DFT results

C substituting for O together with added H near the amorphous SiO2/amorphous InGaZnO4 interface (structural model 2), 1.7 Å from interface 1 on the amorphous SiO2 side by HSE (remark: one site in one model; a metastable level; the passivant doesn't stay bonded at the defect; its depth differs with its charge; this method missed its lab check) -> E(+2/+1) − E_V, with E_V of amorphous InGaZnO4 1.06 eV
near-interfacial O_i defect in an a-Al2O3/a-InGaZnO4 stack, 0.8 Å into the amorphous InGaZnO4 from interface 1, bonded to 1 O at charge +2, bonded to 1 Al + 1 Ga + 1 Zn at charge -2 by HISS (remark: one site in one model; a metastable level in HSE06; the same calculation in HSE06 missed its lab check) -> E(+1/0) − E_V, with E_V of amorphous InGaZnO4 2.01 eV
interstitial O near the interface of amorphous HfO2 on amorphous InGaZnO4, 3.9 Å into the amorphous HfO2 from interface 1, bonded to 3 Hf + 1 O at charge +2, bonded to 3 Hf at charge -2 by HISS (remark: one site in one model; a metastable level in HSE06; includes a wider rearrangement of the stack; the defect moves or rebonds away from this site; not converged with the cell's size; its depth differs with its charge; the same calculation in HSE06 missed its lab check) -> E(0/-2) − E_V, with E_V of amorphous InGaZnO4 2.15 eV, E(-1/-2) − E_V, with E_V of amorphous InGaZnO4 1.12 eV